First-principles data

## bare monoclinic-phase ZrO₂ (1̄11) substrate, N atom (in C12H29N3Ta; bonded to C and Ta, and to Zr of the surface) of reacted Ta(NtBu)(NEt2)3 (split into C12H29N3Ta (on O and Zr) and C4H10N (on Zr)), surface coverage 0.56 nm⁻²
r2SCAN ΔSCF on r2SCAN+rVV10 geometries results
remark: its lab check passed, but had no case like this; other products may be lower
N 1s BE (vs. E_vac of the adsorbate-free surface, one-point calibration to experiment): 402.15 eV

## free-standing Hf₀.₅Zr₀.₅O₂ slab (parent phase: polar orthorhombic Pca21, orientation: (011), cation layers: 4), 3 H₂O adsorbed per side and 1 H⁺ moved to the negative side from the positive side for every 37 Å², alternately stacked Hf and Zr planes, polar direction parallel to c
HSE06 on r2SCAN+rVV10 geometries results
remark: not checked against measurements; the bare film is only metastable; some molecules are loosely bound and turn easily; sensitive to the arrangement of H
change in ionization potential relative to the bare film (from the bulk VBM, averaged over both surfaces): 0.29 eV

## reaction Hf(N(CH3)2)3(Cp)* → Hf(N(CH3)2)2(Cp)* + N(CH3)2* on Hf/N-terminated HfN(100)
harmonic transition-state theory on RPBE//rev-vdW-DF2 results
remark: only an estimate, as no saddle converged
log10 kb (s⁻¹ per site, unit coverages) at 300 °C: -3.9
common logarithm of the reaction probability per molecule striking the surface from the gas at 300 °C: -18.7

## RuO₂ in P4₂/mnm, #136, brittle cleavage parallel to the (001) crystallographic plane, rutile form, two Ru–O-terminated surfaces, layer spacing at the cut 1.55 Å before cleavage
r2SCAN results
remark: not checked against measurements
relaxed W_sep (1×1 cell, total for the two surfaces): 3.98 J m-2